Computed values

crystal & space group & case & method & remark & result \\
\hline
Si & P6$_3$/mmc, no. 194 & hexagonal-diamond structure, in tension along [0001], other stresses relaxed & r2SCAN & - & transverse strain ε$_⊥$ orthogonal to [2$\bar{1}$$\bar{1}$0] and the load under an applied tensile strain of 15% -1.2 %; transverse strain ε$_⊥$ orthogonal to [2$\bar{1}$$\bar{1}$0] and the load under an applied tensile strain of 17.5% -1.4 %; transverse strain ε$_⊥$ orthogonal to [2$\bar{1}$$\bar{1}$0] and the load under an applied tensile strain of 20% -1.5 %; transverse strain ε$_⊥$ orthogonal to [2$\bar{1}$$\bar{1}$0] and the load under an applied tensile strain of 22.5% -1.5 % \\
W & Pm-3n & A15 structure, in tension along [110], other stresses relaxed & r2SCAN & past the first instability in r2SCAN & lateral strain ε$_{lat}$ parallel to [001] at 17.5% axial extension -2.6 %; lateral strain ε$_{lat}$ parallel to [001] at 20% axial extension -2.9 %; lateral strain ε$_{lat}$ parallel to [001] at 22.5% axial extension -3.2 %; lateral strain ε$_{lat}$ parallel to [001] at 25% axial extension -3.5 % \\